{"compound": "InGaZnO₄", "space_group": "P2/m", "system": "N_O–Zn_Ga pair, Ga and Zn ordered in rows, charge +3, spin 1/2, on the O site with 1 Ga and 3 In at a mean 2.15 Å, about C1 symmetry, nucleus: Zn with 4 O at 1.94 to 2.19 Å, 3.01 Å from the atom with the most spin", "method": "DD-PBE0 on HSE06 geometries", "remark": "the isotropic part lacks core polarization", "isotropic hyperfine coupling constant of ⁶⁷Zn [MHz]": 12.1, "Zn-67 anisotropic HFCC A_dip (A∥ = A_iso + 2A_dip) [MHz]": 1.40}
{"compound": "B* on Ru(10-15)", "method": "r²SCAN+rVV10//rev-vdW-DF2", "remark": "the same calculation in rev-vdW-DF2 missed its lab check", "ΔE_f [BH₃(g)/H₂(g) reference] [eV]": -2.04}
{"compound": "aqueous equilibrium [Sn(H2O)6]⁴⁺ ⇌ [Sn(OH)(H2O)5]³⁺ + H⁺", "method": "DLPNO-CCSD(T)/CBS//B3LYP-D4 plus ωB97M-V/SMD solvation with no outer waters and a literature proton hydration energy", "remark": "the same calculation in ωB97M-V/SMD missed its lab check; the method's mean absolute error on like measurements is 4.4 log units", "−log₁₀ K_a (T = 25 °C)": -17.1}
{"compound": "single adsorbed Co atom on Co(0001) surface-alloyed with Ge to 25% of the top layer", "method": "transition-state theory on r²SCAN+rVV10 with RPBE's prefactor", "remark": "not checked against measurements; the added element's arrangement is assumed; the prefactor is assumed, and may be tenfold off", "per-path rate constant for adatom exchange with a surface atom at 25 °C [s⁻¹]": 0.022, "per-path rate constant for adatom exchange with a surface atom at 100 °C [s⁻¹]": 14, "per-path rate constant for adatom exchange with a surface atom at 250 °C [s⁻¹]": 23000, "per-path rate constant for adatom exchange with a surface atom at 400 °C [s⁻¹]": 1.4e+06}